Within DFT-r2SCAN, an O vacancy whose neighbors include 2 N in place of 2 O, near the interface of a-HfO2 on a-In2O3 (at a depth of 2.0 Å in amorphous HfO2 from interface 1) (remark: one site in one model; one charge is only metastable; a nearby site is lower; a lower state of another sort isn't counted; includes a wider rearrangement of the stack; an unsure charge correction; the same calculation in HSE06 missed its lab check) is found to have a +5/+4 trap level above the valence band edge of amorphous In2O3 of 1.26 eV.